Computed values

r²SCAN+rVV10 gives the reaction Si2H6(g) + H* → SiH3* + SiH4(g) (exchange with a surface group; the molecule's Si atom gives one of its own H atoms to the leaving group, and takes the surface's) at a surface Si atom on H-covered pseudomorphic Si₀.₅Ge₀.₅(001)-2×1 with the in-plane lattice of Si, film strain −2.0% (2.36 nm² cell) (remark: one random arrangement of the alloy) a zero-point correction to Ea from the adsorbed state of -0.05 eV, a zero-point energy correction to the transition-state energy relative to the separated reactants of -0.01 eV, a zero-point vibrational energy (ZPVE) correction to the adsorption energy of the reactant before it reacts of 0.04 eV and a ZPE contribution to the overall reaction energy, with reactants and products both at infinite separation of -0.01 eV.
r²SCAN+rVV10 gives the etch step (*Si)2(*SiH)GeF + HF(g) → (*Si)(*SiH)GeF2 + *SiH (HF breaking the Ge-Si back bond; Ge in place of the reacting Si atom) on (2×1) Si(100) with H on every dimer atom, one each (1.18 nm² cell) a zero-point vibrational energy correction to the barrier from the adsorbed state of -0.15 eV, a zero-point energy correction to the transition-state energy, relative to the separated reactants of -0.07 eV, a ΔZPE_ads (before reaction) of 0.08 eV and a ZPVE correction to ΔE_rxn (product relative to separated reactants) of 0.01 eV.
r²SCAN+rVV10 predicts that the etch step (*O)SiF3 + COF2(g) → *OCOF + SiF4(g) (COF2 breaking the last Si-O back bond; once the site has reacted with 2 HF) on amorphous SiO2 with 4.1 OH per nm² (at the Si that starts bonded to F at 1.56, F at 1.57, F at 1.57 and O at 1.60 Å, whose 1.60 Å bond breaks, 1.45 nm² cell) (remark: one patch of a glass that a learned potential made; one site of one small amorphous model; the surface is metastable, as it has a lower form) has a ZPE(TS) − ZPE(adsorbed reactant) of -0.02 eV, a ZPE correction to the transition-state energy relative to the separated reactants of 0.01 eV, a zero-point vibrational energy (ZPVE) correction to the pre-reaction adsorption energy of 0.03 eV and a zero-point vibrational energy (ZPVE) correction to the reaction energy, with reactants and products at infinite separation of 0.01 eV.
r²SCAN+rVV10 gives the reaction H2O(g) → OH* + H* (dissociative adsorption) at the two atoms of one dimer (bare As and bare As) on clean GaAs(001)-β2(2×4) (the dimer is a top one, 2.55 nm² cell) a zero-point correction to Ea from the adsorbed state of -0.17 eV, a zero-point energy correction to the transition-state energy relative to the separated reactants of -0.08 eV, a zero-point vibrational energy (ZPVE) correction to the adsorption energy of the reactant before it reacts of 0.09 eV and a ZPE(product) − ZPE(separated reactants) of -0.01 eV.
r²SCAN+rVV10 gives the ligand transfer F* + SiCl4 → Cl* + SiFCl3, which hands Cl to a top Hf atom (originally bonded to 6 F) on amorphous HfF4 (1.39 nm² cell) (remark: one site of one small amorphous model) a zero-point vibrational energy correction to the barrier from the adsorbed state of 0.01 eV, a zero-point energy correction to the transition-state energy, relative to the separated reactants of 0.03 eV, a ΔZPE_ads (before reaction) of 0.01 eV and a ZPE(separated products) − ZPE(separated reactants) of 0.01 eV.
r²SCAN+rVV10 gives the reaction Si2H6(g) + H* → SiH3* + SiH4(g) (exchange with a surface group; the molecule's Si atom gives one of its own H atoms to the leaving group, and takes the surface's) at a surface Si atom on H-covered pseudomorphic Si₀.₇₅Ge₀.₂₅(001)-2×1 with the in-plane lattice of Si, film strain −1.0% (2.36 nm² cell) (remark: one random arrangement of the alloy) a zero-point correction to Ea from the adsorbed state of -0.05 eV, a zero-point energy correction to the transition-state energy relative to the separated reactants of -0.01 eV, a zero-point vibrational energy (ZPVE) correction to the adsorption energy of the reactant before it reacts of 0.04 eV and a ZPE contribution to the overall reaction energy, with reactants and products both at infinite separation of -0.01 eV.
r²SCAN+rVV10 predicts that the reaction Ga(CH3)3(g) + H* → Ga(CH3)2* + CH4(g) (exchange with a surface group; the molecule's C atom bonds to the surface group's H atom, and the rest of the molecule stays on the surface) at a surface N adatom on H-covered AlN(0001)-2×2 with N adatoms (1.00 nm² cell) has a zero-point correction to Ea from the adsorbed state of -0.10 eV, a zero-point energy correction to the transition-state energy relative to the separated reactants of -0.07 eV, a zero-point vibrational energy (ZPVE) correction to the adsorption energy of the reactant before it reacts of 0.03 eV and a ZPE contribution to the overall reaction energy, with reactants and products both at infinite separation of 0.00 eV.
r²SCAN+rVV10 gives the etch step (*N)SiF3 + HF(g) + NH3(g) → *NH + NH3(g) + SiF4(g) (HF breaking the last Si-N back bond, with NH3 as the proton's relay; once the site has reacted with 2 HF; the site also has a dative bond to *NH2) on Si₃N₄ (amorphous, surface NH₂: 4.3 nm⁻², surface NH: 4.3 nm⁻²) (at the Si that starts bonded to F at 1.61, F at 1.61, F at 1.63, N at 1.73 and N at 2.15 Å, whose 1.73 Å bond breaks, 1.16 nm² cell) (remark: one patch of a glass that a learned potential made; one site of one small amorphous model; the surface is metastable, as it has a lower form) a ZPE(TS) − ZPE(adsorbed reactant) of 0.02 eV, a ZPE correction to the transition-state energy relative to the separated reactants of 0.18 eV and a zero-point contribution to the pre-reaction co-adsorption energy of the two molecules of 0.16 eV.
r²SCAN+rVV10 predicts that the reaction Mo(CO)6 → Mo(CO)5* + CO* (dissociative adsorption) on clean platinum (111) surface (1.07 nm² cell) (remark: its electronic state is in doubt) has a zero-point correction to Ea from the adsorbed state of -0.01 eV, a zero-point energy correction to the transition-state energy relative to the separated reactants of 0.00 eV, a zero-point vibrational energy (ZPVE) correction to the adsorption energy of the reactant before it reacts of 0.01 eV and a ZPE(product) − ZPE(separated reactants) of -0.02 eV.
r²SCAN+rVV10 predicts that the etch step CHF3(g) → CF2 (near the surface, with no covalent bond to it) + F (on 1 Ti) + H (on 1 O) (CHF3 breaking its C-F bond) on bare anatase TiO₂(001) (1.28 nm² cell) (remark: the saddle covers only a later part of the step) has a zero-point vibrational energy correction to the barrier from the adsorbed state of -0.19 eV and a zero-point energy correction to the transition-state energy, relative to the separated reactants of -0.15 eV.
r²SCAN+rVV10 predicts that the reaction Ga(C2H5)3(g) → Ga(C2H5)2* + C2H5* (dissociative adsorption; Ga(C2H5)2 goes to the P atom and C2H5 to the In atom) at the two atoms of one dimer (bare In and bare P) on pristine mixed-dimer-terminated InP(001)-2×4 (2.77 nm² cell) has a zero-point correction to Ea from the adsorbed state of -0.01 eV, a zero-point energy correction to the transition-state energy relative to the separated reactants of -0.01 eV, a zero-point vibrational energy (ZPVE) correction to the adsorption energy of the reactant before it reacts of 0.00 eV and a ZPE(product) − ZPE(separated reactants) of 0.01 eV.
r²SCAN+rVV10 gives the reaction N2(g) → N2* (addition to dangling bonds; one N atom bonds to each site) at an atom of a step's edge and the lower terrace's nearest (bare Si and bare C) on otherwise H-passivated 4H-SiC(0001̄) surface with bilayer-high steps (2.62 nm² cell) a zero-point correction to Ea from the adsorbed state of -0.04 eV, a zero-point energy correction to the transition-state energy relative to the separated reactants of 0.03 eV and a ZPE(product) − ZPE(separated reactants) of 0.09 eV.